First-principles data

According to DFT (r2SCAN), Si2GeSn in P-4m2 (-0.5% biaxial strain in the (110) plane) has a lattice strain perpendicular to the (110) planes of 0.388 %.

According to SevenNet-0 (machine-learned potential), cubic CdCuAl4O8 in F-43m (+1% biaxial strain in the (001) plane) has a volume of 10.4 Å^3/atom.

According to DFT (PBEsol), Be2ZnBr6 in C222 has a calculated minimum direct band gap of 3.631 eV.

According to GW (G₀W₀@PBE), trigonal AlGa2As3 in P3m1 has a calculated energy gap of 1.27 eV.